Simulation summary

According to GGA-PBEsol, CuIn (space group P63/mmc) (under uniaxial strain of +3% in the [1-100] direction, other dimensions fixed) has a calculated energy band gap of 0.00 eV.
According to r²SCAN, W2Ru3PtNi2 (space group Fmmm) has a mean atomic volume of 13.5 Å³ per atom.
According to HSE, La4Pt2Zn3Ag3 (space group Fmm2) has a calculated energy band gap of 0.00 eV.
According to r²SCAN+D3(BJ)-ATM, Rb2AgRhH6 (space group P-3m1) (-4.5% biaxial strain in the (0001) plane, other dimensions held) has a lowest zone-centre optic mode frequency (negative when imaginary) of 40.17 cm-1, an average high-frequency dielectric constant of 3.659, a zero-frequency electronic refractive index (directional average) of 1.913 and an optical anisotropy Δn (n_e − n_o) of 0.392.
According to PBEsol+D3, barium tin tetrafluoride (space group Amm2) has a lowest zone-centre optic mode frequency (negative when imaginary) of 87.56 cm-1.
At the GGA-PBEsol level, InGaAl3As5 (space group R3m) shows a mean atomic volume of 23.8 Å³ per atom.
According to GGA-PBEsol, WMo2C3 (space group Cm) has a speed of sound (longitudinal, polycrystalline) of 8.168 km s⁻¹, a shear sound speed (polycrystalline) of 4.918 km s⁻¹ and a Debye characteristic temperature from elastic data of 746.6 K.
According to MACE-MPA-0 (machine-learned potential), Zr2GaN (space group R3m) has a ΔH_f of -1.14 eV/atom.
At the EAM (force field) level, Pt2AgAu (space group P2/m) (+2% biaxial strain in the (001) plane, other dimensions held) (remark: without LO-TO splitting) shows a highest-frequency Γ mode without LO–TO splitting of 173 cm-1.
At the GGA-PBEsol level, RbKSe (space group P4/nmm) shows a Debye characteristic temperature from elastic data of 155.4 K.
According to r²SCAN, Ga3AlPN3 (space group Pm) (-0.8% axial strain in the [100] direction) has a cell length a of 5.383 Å, a unit cell dimension b of 3.325 Å, a c-axis lattice parameter of 5.816 Å, a crystal density of 4.932 g/cm^3, a mean distance to the closest neighbouring atom of 1.989 Å and a shortest P–neighbor distance in the first coordination shell of 2.208 Å.
At the SevenNet-0 (machine-learned potential) level, Ba2Ir2Zn (space group R-3m) (remark: doubtful: it relaxed to a cell whose proportions differ from the given one's by over 8%) shows a lowest zone-centre optic mode frequency (negative when imaginary) of 35.68 cm-1.
At the LDA level, ordered Rb0.5Na0.5Br (space group P4/nmm) shows a frequency of the highest optical mode at Γ in the computed cell of 235.5 cm-1.
At the evGW0@PBEsol level, InGa2AlAs4 (space group Pmm2) (at the lattice parameters of InGa2AlP4) shows a calculated direct band gap of 1.768 eV.
According to r²SCAN+SOC, Cu2HgSnTe4 (space group I-42m) (remark: doubtful: it includes the strain energy of another functional's geometry) has a ΔH_f of -0.19 eV/atom.
According to GGA-PBEsol, Al2Te3 (space group Imm2) has a mean atomic volume of 31.3 Å³ per atom.
According to HISS, RhZn2Al6 (space group P-62m) (remark: doubtful) has a near-Fermi-level density of states (DOS, window half-width ≈ 0.2 eV) of 0.258 states/eV per atom.
According to r²SCAN, ordered Ba0.5Sr0.5Si2 (space group F-43m) has an effective mass of electrons of 0.19 m_0.
At the r²SCAN+D3(BJ)-ATM level, HfCu2Al (space group P63/mmc) shows a near-Fermi-level density of states (DOS, window half-width ≈ 0.2 eV) of 0.302 states/eV per atom.
At the r²SCAN level, ordered Mg0.5Zn0.5O (space group R3m) (at 5 GPa) shows an average lattice thermal conductivity at 300 K of 48.10 W/m-K, a lattice contribution to the thermal conductivity normal to the c axis at 300 K of 54.01 W/m-K, a lattice thermal conductivity in the c direction at 300 K of 36.29 W/m-K and an average lattice thermal conductivity of the isotopically pure crystal at 300 K of 53.14 W/m-K.
According to MACE-MPA-0 (machine-learned potential), Sn2Se2S (space group Pm) (remark: doubtful: it includes the strain energy of another functional's geometry) has a ΔH_f of -0.35 eV/atom.
According to GGA-PBEsol, Cs2NaLiSe2 (space group P-4m2) has a ΔH_f of -1.14 eV/atom.
At the HSE level, NaCu2VSe4 (space group P-42m) (remark: without LO-TO splitting) shows a highest-frequency Γ mode without LO–TO splitting of 367 cm-1.
At the r²SCAN level, In3AlNP3 (space group Cm) shows a cell length a of 13.16 Å, a unit cell dimension b of 3.857 Å, a c-axis lattice parameter of 6.815 Å, a crystal density of 4.679 g/cm^3, a mean distance to the closest neighbouring atom of 2.308 Å and an interaxial angle β in the conventional cell of 101.1 degrees.